PdIrTe4 (P2/m) by r²SCAN+rVV10 -> states at the Fermi level per eV per atom of its element (Pd 4d) 0.16, states at the Fermi level per eV per atom of its element (Ir 5d) 0.25, states at the Fermi level per eV per atom of its element (Te 5s) 0.016, states at the Fermi level per eV per atom of its element (Te 5p) 0.35
Zr2AuZn (Amm2) by DFT-r2SCAN -> states at the Fermi level per eV per atom of its element (Zr 4d) 1.35, states at the Fermi level per eV per atom of its element (Au 5d) 0.14, states at the Fermi level per eV per atom of its element (Zn 3d) 0.023
Ti2Ir3Ga2 (R-3m) by DFT-r2SCAN -> states at the Fermi level per eV per atom of its element (Ti 3d) 0.30, states at the Fermi level per eV per atom of its element (Ir 5d) 0.17, states at the Fermi level per eV per atom of its element (Ga 4s) 0.036, states at the Fermi level per eV per atom of its element (Ga 4p) 0.16
Mo3N2 (R-3c) by DFT-r2SCAN -> states at the Fermi level per eV per atom of its element (Mo 4d) 0.92, states at the Fermi level per eV per atom of its element (N 2p) 0.096
Sr3Pd2As3 (Cmcm) by r²SCAN+rVV10 -> states at the Fermi level per eV per atom of its element (Sr 4d) 0.14, states at the Fermi level per eV per atom of its element (Pd 4d) 0.27, states at the Fermi level per eV per atom of its element (As 4s) 0.007, states at the Fermi level per eV per atom of its element (As 4p) 0.37
Sr2La4Mg2RuO12 (I4/mmm) by DFT-r2SCAN -> states at the Fermi level per eV per atom of its element (Sr 4d) 0.019, states at the Fermi level per eV per atom of its element (La 5d) 0.003, states at the Fermi level per eV per atom of its element (La 4f) 0.001, states at the Fermi level per eV per atom of its element (Ru 4d) 0.86, states at the Fermi level per eV per atom of its element (O 2p) 0.032
Ba2CoRhGa6 (R-3m) by DFT-r2SCAN -> states at the Fermi level per eV per atom of its element (Ba 5d) 0.34, states at the Fermi level per eV per atom of its element (Co 3d) 1.06, states at the Fermi level per eV per atom of its element (Rh 4d) 0.49, states at the Fermi level per eV per atom of its element (Ga 4s) 0.032, states at the Fermi level per eV per atom of its element (Ga 4p) 0.33
LaRhGe (P2_1/c) by DFT-r2SCAN -> states at the Fermi level per eV per atom of its element (La 5d) 0.75, states at the Fermi level per eV per atom of its element (La 4f) 0.097, states at the Fermi level per eV per atom of its element (Rh 4d) 0.56, states at the Fermi level per eV per atom of its element (Ge 4s) 0.033, states at the Fermi level per eV per atom of its element (Ge 4p) 0.53
TiTa2V2B6 (Cmmm) by DFT-r2SCAN -> states at the Fermi level per eV per atom of its element (Ti 3d) 0.28, states at the Fermi level per eV per atom of its element (Ta 5d) 0.22, states at the Fermi level per eV per atom of its element (V 3d) 0.60, states at the Fermi level per eV per atom of its element (B 2p) 0.037
L12 Pd3Au by DFT-r2SCAN -> states at the Fermi level per eV per atom of its element (Pd 4d) 1.23, states at the Fermi level per eV per atom of its element (Au 5d) 0.18
MgHfZn4 (P6/mmm) by DFT-r2SCAN -> states at the Fermi level per eV per atom of its element (Hf 5d) 0.80, states at the Fermi level per eV per atom of its element (Zn 3d) 0.009
SrAu3Al3 (P21/m) by DFT-r2SCAN -> states at the Fermi level per eV per atom of its element (Sr 4d) 0.43, states at the Fermi level per eV per atom of its element (Au 5d) 0.077, states at the Fermi level per eV per atom of its element (Al 3p) 0.42
MgBi2 (C2/m) by r²SCAN+rVV10 -> states at the Fermi level per eV per atom of its element (Bi 6s) 0.019, states at the Fermi level per eV per atom of its element (Bi 6p) 0.52
GaNbS2 (P-6m2) by DFT-r2SCAN -> states at the Fermi level per eV per atom of its element (Ga 4s) 0.16, states at the Fermi level per eV per atom of its element (Ga 4p) 0.20, states at the Fermi level per eV per atom of its element (Nb 4d) 0.57, states at the Fermi level per eV per atom of its element (S 3p) 0.15
Ag2Pd3O8 (C2/m) by DFT-r2SCAN -> states at the Fermi level per eV per atom of its element (Ag 4d) 0.56, states at the Fermi level per eV per atom of its element (Pd 4d) 0.27, states at the Fermi level per eV per atom of its element (O 2p) 0.35
HfCo4Si2 (P42/mnm) by DFT-r2SCAN -> states at the Fermi level per eV per atom of its element (Hf 5d) 0.65, states at the Fermi level per eV per atom of its element (Co 3d) 0.90, states at the Fermi level per eV per atom of its element (Si 3p) 0.21